[r²SCAN] Ti8Zn16Ga8H (space group Pm), treated as non-magnetic: ΔHf = -0.34 eV atom⁻¹
[r²SCAN] double perovskite Sr2YRuO6: ΔHf = -2.73 eV atom⁻¹
[r²SCAN+rVV10] Ca2BeSb2 (space group I-42d): ΔHf = -0.89 eV atom⁻¹
[r²SCAN+U] Ba7BiCu4Ir4O24 (space group Pc): ΔHf = -1.78 eV atom⁻¹
[HSE06+D3] LiMoSe2 (space group P-1): ΔHf = -0.92 eV atom⁻¹
[HSE] ordered BaZr0.5Ti0.5O3 (space group Fm-3m): ΔHf = -3.32 eV atom⁻¹
[r²SCAN] AgPtO3 (space group Cmmm): ΔHf = -0.47 eV atom⁻¹
[r²SCAN] TlTa6Se8 (space group P-6): ΔHf = -0.79 eV atom⁻¹
[r²SCAN+rVV10] Mg3Zn12AlOF31 (space group P1): ΔHf = -2.90 eV atom⁻¹
[r²SCAN] Al4HfCSe6 (space group F-43m): ΔHf = -0.92 eV atom⁻¹
[r²SCAN+U] MnUO4 (space group Cmmm): ΔHf = -2.99 eV atom⁻¹
[r²SCAN+rVV10] Nb2B3Sb (space group Cmcm): ΔHf = -0.61 eV atom⁻¹
[r²SCAN] ordered Hf0.5Ti0.5B2 (space group P6/mmm): ΔHf = -1.08 eV atom⁻¹
[r²SCAN] Sr2CoMnSi2O10 (space group P-1): ΔHf = -2.58 eV atom⁻¹
[r²SCAN] ScHfZrCo3Si3 (space group Pna21): ΔHf = -0.80 eV atom⁻¹
[r²SCAN] ScNiGa2 (space group Cmcm): ΔHf = -0.69 eV atom⁻¹